a-SiOₓ (x = 1.75, Si40O70 model), reaction Si-Si + H2O → Si-OH + H-Si of one molecule with one Si-Si bond, at one 2.35 Å bond picked for a low product and as typical, with the attacked Si bonded to 3 O and 1 Si, and the leaving Si to 3 O and 1 Si at angles of 102°, 103° and 132° to the bond by r²SCAN+rVV10 (remark: the glass is a bond-switching model) → zero-point contribution to the precursor-state energy (referenced to the gas-phase molecule and pristine glass) 0.08 eV, ZPE correction to the reaction energy (from the gas-phase molecule and pristine glass) 0.09 eV
amorphous Si28B24N54C8H10 cell representing SiBCN with 8 at.% H, reaction Si-N + NH3 → Si-NH2 + H-N of one molecule with one Si-N bond, N bound to 3 Si is displaced from Si with 3 N and 1 C ligands, at a single representative 1.67 Å bond forming Si–N–Si angles of 124° and 140° by r²SCAN+rVV10 (remark: the glass is a bond-switching model; this glass's gap and easiest reactions may be those of defects) → zero-point contribution to the precursor-state energy (referenced to the gas-phase molecule and pristine glass) 0.22 eV
amorphous SiC:H with a hydrogen content of 42 at.% (simulation cell Si40C44H60), reaction Si-C + NH3 → Si-NH2 + H-C of one molecule with one Si-C bond, at one 1.91 Å bond picked for a low transition state and for a low product, with the attacked Si bonded to 1 H and 3 C, and the leaving C to 1 H and 3 Si at angles of 101°, 103° and 131° to the bond by r²SCAN+rVV10 (remark: the glass is a bond-switching model) → zero-point contribution to the precursor-state energy (referenced to the gas-phase molecule and pristine glass) 0.09 eV, transition-state ΔZPE with respect to the free molecule and the bare glass 0.09 eV, ZPE correction to the reaction energy (from the gas-phase molecule and pristine glass) 0.09 eV
amorphous carbon-doped silicon oxide (SiCOH) with a methyl/Si molar ratio of one third (represented by Si30C10O55H30), reaction Si-CH3 + H2 → Si-H + CH4 of one molecule with one Si-CH3 bond, one bond chosen as representative, 1.84 Å long, coordination 3 O + 1 C at the attacked Si and 3 H + 1 Si at the leaving C, angles to the bond at that C 111°, 111°, 111° by r²SCAN+rVV10 (remark: the glass is a bond-switching model) → zero-point contribution to the precursor-state energy (referenced to the gas-phase molecule and pristine glass) 0.06 eV, ΔZPE of reaction (free gas + empty glass → reacted glass + gas-phase by-product) 0.19 eV